DFT results

Compound; Symmetry; Theory; Result
KBr3; P-1; PBEsol; theoretical energy band gap 1.6 eV
Ca3In2Ga; Cmmm; PET-MAD-S 1.6 (machine-learned potential); enthalpy of formation -0.5 eV per atom
MgCdO2; R3m; PBEsol; enthalpy of formation -1.8 eV per atom
Ta3Cu; Cmmm; LDA; average volume per atom 16 Å3/atom